Calculated properties

At the ωB97M-V/SMD//B3LYP-D4 level, aqueous Ge–O bond hydrolysis in the SiGe oxide cluster model Ge(OH)₂F-OSiH₃ (pure water, 3 explicit water molecules added, via the associative pathway) (remark: this method missed its lab check) shows a ΔE_elec of the adduct intermediate Int3 vs. separated reactants of -40.6 kJ mol⁻¹, an electronic energy of the fourth transition state (Ge–O bond breaking) with respect to the isolated reactants of -30.7 kJ mol⁻¹ and an electronic energy of the product complex relative to the isolated reactants of -36.4 kJ mol⁻¹. According to DFT-PBEsol, Se lattice diffusion in face-centred cubic Ag (remark: the same calculation in r2SCAN missed its lab check) has a total activation energy for diffusion of 1.47 eV. According to LAK on r²SCAN geometries, an O atom (bonded to 1 In, 1 Ga and 2 Zn; 3.17 Å from the defect) at an O vacancy holding one H (charge +1; as H on metal; the missing O was bonded to 1 In, 1 Ga and 2 Zn; nearest metals Zn at 1.9 Å, In at 2.0 Å, Ga at 2.9 Å, Zn at 3.5 Å and Zn at 3.6 Å) in amorphous In-Ga-Zn-O (In:Ga:Zn = 5:1:6) (remark: such values missed their lab check; a learned potential made the glass; includes a lasting rearrangement of the glass) has an oxygen-17 quadrupolar coupling C_Q of 2.62 MHz. At the r²SCAN with a full core hole level, an O atom (neighbours Ga at 1.85 Å (which has 4 O), Ga at 1.89 Å (4 O), Zn at 1.91 Å (3 O)) in amorphous InGaZnO4 of low density (4.75 g/cm³) (defect-free, quenched sample 2, 1 eV broadening, energy scale calibrated to ZnO's measured peak) (remark: not checked against measurements; a learned potential made the glass) shows an O K-edge absorption intensity at the top of peak 1 of 2 (as a cross section) of 1.69 Mb and an absolute height of the 2nd of 2 peaks in the oxygen K-edge absorption spectrum of 0.55 Mb. At the r²SCAN+rVV10 level, CO adsorbed on Ge(100)-(2×1), with one H on each dimer atom (coverage 0.78 per nm², intact) (remark: not checked against measurements) shows an adsorption energy E_ads (negative = exothermic) of -0.17 eV. At the DFT (r2SCAN) level, substitutional V solute on the Si site at a coherent (111) twin boundary in SiC (space group #216) (rotation twin, q = +1) shows a Bader charge on V at the site closest to the fault plane of 1.70 e, a dNN(V), site closest to fault plane of 1.906 angstrom, a Bader charge of V far from the fault of 1.70 e and a shortest interatomic distance to V at a site far from the fault of 1.92 angstrom. According to DD-PBE0 on HSE06 geometries, substitutional Ru on the Zn site (RuZn) in ZnO (charge +1, spin 5/2, about C3v symmetry, nucleus: Zn with 4 O at 1.95 to 2.02 Å, 3.29 Å from the atom with the most spin, mean of 3 alike) (remark: the isotropic part lacks core polarization) has a ⁶⁷Zn Fermi contact parameter a of 0.33 MHz and an axial hyperfine parameter b(⁶⁷Zn) (where A∥ = a + 2b) of 0.20 MHz. At the r²SCAN+rVV10 level, the reaction O-H* + Mo(PhEt)2 → O-Mo(PhEt)(PhEt·H)* (Mo(PhEt)2 = bis(ethylbenzene)molybdenum) at a full inhibitor layer of (dimethylamino)trimethylsilane (bound by SiMe3(NMe2) + H* → SiC3H9* + C2H7N; 2.8 per nm²) on amorphous SiO₂ surface with an OH density of 4.1 nm⁻² (1.45 nm² surface unit cell) (remark: not checked against measurements; a spectator ligand has slipped on or left its metal; one patch of a glass that a learned potential made; the slab has a lower form) shows a reaction energy to the adsorbed products, relative to the separated reactants of 2.40 eV. According to ωB97X-D3(BJ), the reactant complex of the gas-phase reaction CoCp(CO) + SiH3OH → CoH(OSiH3)Cp(CO) (triplet; second reactant: a molecular model of a lone silanol, in its smallest model; surface modeled: silica) has a H–O distance (bond broken in the reaction) of 0.96 angstrom, a MBO of the H–O bond that breaks in the reaction of 0.92, a r(Co–H) for the bond made in the reaction of 2.74 angstrom, a Co–H Mayer BO (bond made in the reaction) of 0.02, a r(Co–O) for the bond made in the reaction of 2.26 angstrom and a Co–O Mayer BO (bond made in the reaction) of 0.20. According to r²SCAN-D4/SMD//B3LYP-D4 with 12 explicit outer waters, the ionization equilibrium C₆H₉N₃O₂ ⇌ H⁺ + C₆H₈N₃O₂⁻ (aqueous) (ligand, in any protonation state: L-histidinate) (remark: the method's mean absolute error on like measurements is 2.0 log units) has an acid dissociation exponent at 25 °C of 8.4. According to DFT (r2SCAN), H at the metal/ceramic-type coincidence boundary joining Cu(111) to the Si-terminated (111) face of 3C-SiC (Γ = 1/0.72 atoms/nm², 13:9 interface supercell, twisted by 13.9°, SiC lattice strained -1.4% and -1.4%) (remark: not checked against measurements; an idealized interface, with no sites tried inside the SiC) has a solute binding energy at the most stable site relative to an interstitial site in bulk Cu, negative if bound of -0.15 eV. According to r²SCAN+rVV10, a pseudomorphically strained Os thin film on an adsorbate-free ZrN(100) substrate (1 ML film) has a workfunction of 3.93 eV, a nearest-neighbor distance from the first layer to substrate N of 1.99 angstrom, a mean Bader charge per first-layer atom of -0.44 e, a surface-layer spin moment per atom, magnitude, from Hirshfeld analysis of 0.00 Bohr magnetons and a top-layer d-band centroid relative to the Fermi energy of -0.86 eV. According to r²SCAN+rVV10, HfO₂:Ca (Pca2₁, 3.12% cation-site substitution, 1.56% of O sites vacant for charge balance) (ε = +1% (biaxial), (001) film, Hf₃₁CaO₆₃ SQS supercell, uniform P reversal along the tetragonal-mediated path) (remark: the tetragonal structure is no minimum here, so the path may pass by others) has a mean anion displacement between the two polarization states, relative to the cations of 0.520 angstrom and an effective charge of an anion over its travel of -1.91 e. According to scalar-relativistic r²SCAN, the Ga–Rb pair (neutral atoms, isolated) (lowest state found, impact parameter b = 0, vs. Ecm) (remark: not checked against measurements) has a distance of closest approach at 1000 eV of 0.607 angstrom and a distance of closest approach at 3000 eV of 0.4224 angstrom. According to r²SCAN molecular dynamics, the recoil ejection of Cl from the surface of initially bare monoclinic HfO2(-111), then modified (O replaced by 2 Cl: 0.8 per nm²) (Cl sitting 0.20 Å below the top atom, 2-fold coordinated to substrate Hf, one run after a 6.731 eV kick straight out along the normal, lateral cell area 1.31 nm², 0 K) (remark: the fragment may still share charge with the slab where its flight was stopped) has a Cl height change z(80.31 fs) − z(0) of 3.54 angstrom. At the HSE06-D3(BJ)//r²SCAN+rVV10 level, the reaction B(CH3)3(g) → B(CH3)2* + CH3* (dissociative adsorption) at two bonded surface atoms (bare Si and bare Si) on otherwise hydrogen-covered silicon (110) surface (surface cell area 1.25 nm²) (remark: not checked against measurements) shows a reactant adsorption energy (negative if bound) of -0.43 eV and a reaction energy relative to the separated reactants of -2.05 eV. According to r²SCAN with HSE06 band edges, substitutional Br on the O site (BrO) in anatase TiO₂ (space group #141) (remark: this method missed its lab check on levels) has a zero-phonon line for hole capture in charge state +2 of 1.83 eV, a relaxation energy for hole capture in charge state +2 of 1.56 eV, a mean phonon energy Eph for capture of a hole by the +2 charge state of 27 meV, a lower bound on the HR factor for hole capture at charge +2 of 58.6 and a classical NMP hole-capture barrier (initial charge state +2) of 0.01 eV. According to scalar-relativistic r²SCAN, the Na–Ba pair (neutral atoms, isolated) (lowest state identified, spin-unrestricted SCF) (remark: spin-contaminated, so the true ground state's may differ) has a difference between the numbers of majority- and minority-spin electrons at 1.6 Å of 1, a difference between the numbers of majority- and minority-spin electrons at 1.8 Å of 1, a difference between the numbers of majority- and minority-spin electrons at 2 Å of 1, a difference between the numbers of majority- and minority-spin electrons at 2.2 Å of 1, a difference between the numbers of majority- and minority-spin electrons at 2.4 Å of 1 and a difference between the numbers of majority- and minority-spin electrons at 2.6 Å of 1. At the ωB97M-V//ωB97X-D3(BJ) level, the gas-phase dissociation (SiMeCl2)2⁺ → CH3SiCl2SiCl2CH2 + H⁺ (parent molecule: 1,1,2,2-tetrachloro-1,2-dimethyldisilane) (remark: not checked against measurements) shows an energy of dissociation at 0 K of 8.72 eV. At the CCSD(T)//ωB97X-D3(BJ) level, the reaction AlF₂(NH₂)(g) + e⁻ → AlF₂⁻(g) + NH₂(g) (remark: not checked against measurements) shows a thermodynamic energy threshold E_thr at 0 K of 2.63 eV. At the DFT (r2SCAN) level, interstitial H next to interstitial H in 2H-MoS2 (space group P63/mmc) (2H polytype, at the measured lattice, charge 0, Ci symmetry, atom: the other of the defect's two H, with 1 H as neighbours) shows a highest single-atom vibrational wavenumber with all other atoms frozen of 2933 cm^-1, an Einstein wavenumber along the intermediate principal axis (all other atoms fixed) of 583 cm^-1 and a ν̃_E (softest axis, all other atoms fixed) of 443 cm^-1. According to B2GP-PLYP-D3(BJ)//ωB97X-D3(BJ), gas-phase negative ion formation via e⁻ + C₂F₃Cl → C₂F₃⁻ + Cl (parent molecule: chlorotrifluoroethylene) (remark: not checked against measurements) has a thermodynamic energy threshold E_thr at 0 K of 1.77 eV. At the CCSD(T)//ωB97X-D3(BJ) level, the gas-phase dissociative ionization e⁻ + SiMe2(NCO) → SiMe(NCO) + CH3⁺ + 2 e⁻ (remark: not checked against measurements) shows a thermodynamic energy threshold E_thr at 0 K of 12.18 eV. At the rev-vdW-DF2 level, the surface reaction SiHOC(CH₃)(CHC(CH₃)(O))(ads) → acac(ads) + SiH(ads) on CsCl-type RuSi(110) with Ru/Si termination (acac: acetylacetonate) (remark: not checked against measurements) shows a reaction energy relative to isolated adsorbed species, without coadsorbate interactions of 0.62 eV.